Computed values

Pb3 S5 Sn2 (C2/m) by DFT-r2SCAN → cell length a 13.22 Å, b 5.911 Å, c 9.348 Å, mass per unit volume 6.550 g/cm^3, nearest-neighbor distance averaged over all atoms 2.907 Å, interaxial angle β in the conventional cell 134.9 degrees